First-principles data

Crystal & Theory & d(C_ads–Ir_surf), shortest [Å] & d(N_ads–Ir_surf), shortest [Å] & Intra-adsorbate C–H bond length [Å] & Intra-adsorbate C–N bond length [Å] & Intra-adsorbate N–H bond length [Å] \\
\hline
CHNH2 adsorbed on the Ir(111) surface & rev-vdW-DF2 & 2.06 & 2.13 & 1.10 & 1.48 & 1.03 \\